Computed values

Ag2PbS3 (Cmc21) by PBEsol -> V/N 24.5 Å³ per atom
CrFe5Al4 (P4/mmm) by r2SCAN (remark: doubtful: the cell isn't fully relaxed) -> V/N 11.7 Å³ per atom
AlGa₇Se₅S₃ (P3m1), P = 3 GPa by r2SCAN+D3(BJ) -> V/N 21.7 Å³ per atom
Ti₇Hf₂C₆ (P1) by PET-OMAD-S (machine-learned potential) -> V/N 12.5 Å³ per atom
InAgGd (P-62m) by PBEsol -> V/N 22.9 Å³ per atom
Ni6FeCo5 (Immm) by PBEsol -> V/N 10.6 Å³ per atom
BiVCl6 (R-3), -2% uniaxial strain along [0001] by PBEsol -> V/N 24.0 Å³ per atom
La3Pd2O7 (I4/mmm) by r2SCAN -> V/N 13.8 Å³ per atom